Calculated properties

ordered Zr0.5Ti0.5O2 (space group No. 12), Ti-site vanadium, 1/6 substitution by PBEsol → net spin moment of the cell 1 μB, largest spin moment on one atom 0.653 μB
As2Te3 (arsenic(III) telluride) (space group No. 12), 2D sheet, thickness of 4 layers by r2SCAN+D3(BJ) → electron affinity 4.3 eV
CdInAlO4 (space group R3m), (11-20) surface, 6.7 Å film by PBE → calculated band gap 1.2 eV
LiBO2 (space group I-42d), (110) surface, 4.5 Å film by PBE → electron affinity 1.1 eV